{"formula": "Sc2Pd3Al", "sg": "P-3m1", "case": "(10-10) surface, 11.7 Å film", "xc": "HSE06", "workfunction [eV]": 3.78}
{"formula": "AlGaPtSc", "sg": "Cmc21, orthorhombic", "xc": "r2SCAN", "cell volume per atom [Å^3/atom]": 17.0}
{"formula": "Tl5LaTe4", "sg": "C2/m, monoclinic", "xc": "r2SCAN", "electron effective mass m* [m_e]": 0.43}
{"formula": "Ni3PdSr2As4", "sg": "P-4m2, tetragonal", "xc": "HSE06", "near-Fermi-level density of states (DOS, window half-width ≈ 0.4 eV) [states/eV per atom]": 0.435}
{"formula": "Nb3Ti7 (100) surface", "sg": "C2/m, monoclinic", "case": "13.0 Å thin film", "xc": "HSE06", "near-Fermi-level density of states (DOS, window half-width ≈ 0.2 eV) [states/eV per atom]": 1.054}
{"formula": "Sc3Se", "sg": "Pnma", "case": "neutral Se vacancy, 32-atom cell", "xc": "r2SCAN", "near-Fermi-level density of states (DOS, window half-width ≈ 0.4 eV) [states/eV per atom]": 1.039}
{"formula": "WSeS", "sg": "C2/m, monoclinic", "xc": "PET-OMat-S+D3(BJ) (machine-learned potential)", "cell volume per atom [Å^3/atom]": 18.8}
{"formula": "Hf2MgC (11-20) surface", "sg": "R3m, rhombohedral", "case": "9.8 Å thin film", "xc": "HSE06", "computed bandgap [eV]": 0.00}
{"formula": "PbAgSeF (101) surface", "sg": "P4/nmm, tetragonal", "case": "11.2 Å thin film", "xc": "optB88-vdW", "computed smallest valence-to-conduction band gap at the same k-point [eV]": 1.077}
{"formula": "ordered TaSnS3.5Se0.5", "sg": "P3m1, trigonal", "case": "As_{S} defect (site 1 of 7), substituted fraction x = 1/28", "xc": "HSE06+D3(BJ)", "energy of substitution [eV]": 2.20}
{"formula": "orthorhombic CuGeO3", "sg": "Pmma, orthorhombic", "case": "Li_{Ge} defect, substituted fraction x = 1/6", "xc": "HSE06", "remark": "not the ground state; doubtful: it includes the strain energy of another functional's geometry", "energy of substitution [eV]": 5.62}
{"formula": "FeB-type HfSi (001) surface", "case": "5.2 Å thin film", "xc": "r2SCAN", "near-Fermi-level density of states (DOS, window half-width ≈ 0.2 eV) [states/eV per atom]": 0.859}